When Cd(Sn) in cassiterite (SnO2) (charge 0, spin 1, about D2h symmetry, nucleus: Sn with 6 O at 2.06 Å, 7.07 Å from the atom with the most spin, mean of 2 alike) is calculated with r2SCAN on HSE06 geometries (remark: the isotropic part lacks core polarization), the isotropic ¹¹⁹Sn hyperfine coupling constant A_iso is 20.2 MHz and the anisotropic ¹¹⁹Sn hyperfine coupling constant b (A∥ = a + 2b) is -1.83 MHz.